First-principles data

When SiHCl<sub>3</sub>* → SiCl<sub>3</sub>* + H* on the Si-terminated NiSi<sub>2</sub>(111) surface with 5.2 CH<sub>2</sub>CHCH<sub>2</sub>/nm² preadsorbed (supercell area of 1.15 nm²) is calculated with rev-vdW-DF2 (remark: this method missed its lab check on clean surfaces' barriers; the layer has a lower arrangement that the search missed; the surface itself rearranges; the search may have missed a lower arrangement of the layer; no saddle was found on the path), the peak energy of the proposed reaction pathway with respect to the gaseous reactant is 0.51 eV.

We ran rev-vdW-DF2 on the reaction IrCp(CO)2* → Ir(CO)2* + (Cp)* on Ir(111) precovered with 5.6 NH per nm² (1.61 nm² cell) (remark: this method missed its lab check on clean surfaces' barriers; the layer has a lower arrangement that the search missed; the barrier may be too high, as the path starts above the reactants' lowest state; counts from the reactant's rearranged layer; the top may be too high, as its layer is in a higher form than the reactant's; the search may have missed a lower arrangement of the layer; no saddle was found on the path) and found that its peak energy of the proposed reaction pathway with respect to the gaseous reactant is 0.17 eV.

We ran rev-vdW-DF2 on the reaction RhH(CO)4* → RhH(CO)3* + CO* on Rh(111) precovered with 6.0 NH per nm² (1.01 nm² cell) (remark: this method missed its lab check on clean surfaces' barriers; no saddle, as the path falls straight to the products) and found that its peak energy of the proposed reaction pathway with respect to the gaseous reactant is -2.89 eV.

We ran rev-vdW-DF2 on the reaction AlH3(N(CH3)3)* → AlH2(N(CH3)3)* + H* on Al-terminated γ-TiAl(110) precovered with 8.8 Cl per nm² (supercell area of 1.37 nm²) (remark: this method missed its lab check on clean surfaces' barriers; the layer has a lower arrangement that the search missed; the surface itself rearranges; counts from the reactant's rearranged layer; the search may have missed a lower arrangement of the layer; may include a further rebuilding of the surface; the layer is metastable; no saddle, as the path falls straight to the products) and found that its peak energy of the proposed reaction pathway with respect to the gaseous reactant is -1.74 eV.

We ran rev-vdW-DF2 on the reaction HCOOH* → COOH* + H* on Ru(10-15) precovered with 1.8 (Cp) per nm² (1.69 nm² cell) (remark: this method missed its lab check on clean surfaces' barriers; any barrier to entering the layer is left out; no saddle, as the path falls straight to the products) and found that its peak energy of the proposed reaction pathway with respect to the gaseous reactant is -1.16 eV.

We ran RPBE//rev-vdW-DF2 on the reaction Al(C2H5)3* → Al(C2H5)2* + C2H5* on Al-terminated RuAl(100) precovered with 1.9 PF3 per nm² (1.07 nm² cell) (remark: no saddle, and the path may rise further) and found that its peak energy of the proposed reaction pathway with respect to the gaseous reactant is 0.24 eV.

When Co(CO)<sub>3</sub>(NO)* → Co(CO)<sub>3</sub>* + NO* on CH<sub>3</sub>CH(CH<sub>2</sub>)CH<sub>3</sub>-precovered (2.2 nm⁻²) Al/Co-terminated CoAl(110) (supercell area of 0.91 nm²) is calculated with RPBE//rev-vdW-DF2 (remark: the layer rearranges into a higher form than its reference, and a lower one may exist; the barrier may be far too high, as the top wasn't joined to the reactant; no saddle, as the path falls straight to the products), the peak energy of the proposed reaction pathway with respect to the gaseous reactant is -0.13 eV.

When the reaction AlH3(N(CH3)3)* → AlH3* + N(CH3)3* on Al/Sc-terminated Al3Sc(111) precovered with 3.0 (Cp) per nm² (supercell area of 2.03 nm²) is calculated with optB88-vdW//rev-vdW-DF2 (remark: the same calculation in rev-vdW-DF2 missed its lab check on clean surfaces' barriers; may include a further rebuilding of the surface; no saddle was found on the path), the peak energy of the proposed reaction pathway with respect to the gaseous reactant is -0.72 eV.

When the reaction Ni(CH2CHCH2)(Cp)* → Ni(Cp)* + CH2CHCH2* on Ni-terminated δ-Ni2Si(100) (axes b < a < c) precovered with 1.9 CH2CHCH2 per nm² (1.05 nm² cell) is calculated with r²SCAN+rVV10//rev-vdW-DF2 (remark: the same calculation in rev-vdW-DF2 missed its lab check on clean surfaces' barriers; the layer rearranges into a higher form than its reference, and a lower one may exist; no saddle was found on the path), the peak energy of the proposed reaction pathway with respect to the gaseous reactant is -1.58 eV.

When Al(CH<sub>3</sub>)<sub>2</sub>Cl* dissociation to Al(CH<sub>3</sub>)Cl* and CH<sub>3</sub>* on the Al-terminated Al<sub>3</sub>Ta(110) surface at a precoverage of 17.9 Ta nm⁻² (supercell area of 1.4 nm²) is calculated with optB88-vdW//rev-vdW-DF2 (remark: the same calculation in rev-vdW-DF2 missed its lab check on clean surfaces' barriers; no saddle, as the path falls straight to the products; further bonds break past the saddle), the peak energy of the proposed reaction pathway with respect to the gaseous reactant is -3.35 eV.

When the dissociation of adsorbed MoOCl<sub>4</sub> into adsorbed MoCl<sub>4</sub> and O on B-precovered Mo(321) (16.2 B atoms per nm²) (supercell area of 1.11 nm²) is calculated with rev-vdW-DF2 (remark: this method missed its lab check on clean surfaces' barriers; the search may have missed a lower arrangement of the layer; the barrier may be far too high, as the top wasn't joined to the reactant; no saddle, as the path falls straight to the products), the peak energy of the proposed reaction pathway with respect to the gaseous reactant is -3.30 eV.

When the WSi<sub>2</sub>(112) surface reaction WO<sub>2</sub>* → WO* + O* (tetragonal structure, Si-terminated slab, 12.1 at./nm² of preadsorbed O) (supercell area of 1.24 nm²) is calculated with rev-vdW-DF2 (remark: this method missed its lab check on clean surfaces' barriers; the surface itself rearranges; the layer rearranges into a higher form than its reference, and a lower one may exist; may include a further rebuilding of the surface; any barrier to entering the layer is left out; no saddle, and the path may rise further), the peak energy of the proposed reaction pathway with respect to the gaseous reactant is -2.82 eV.

We ran rev-vdW-DF2 on the fragmentation of adsorbed MoF<sub>5</sub> into adsorbed MoF<sub>4</sub> and one fluorine adatom on the Si-terminated (112) face of tetragonal MoSi<sub>2</sub> with silicon predeposited at an areal density of 16.9 atoms/nm² (supercell area of 1.24 nm²) (remark: this method missed its lab check on clean surfaces' barriers; the layer has a lower arrangement that the search missed; the surface itself rearranges; counts from the reactant's rearranged layer; no saddle, as the path falls straight to the products) and found that its peak energy of the proposed reaction pathway with respect to the gaseous reactant is -1.89 eV.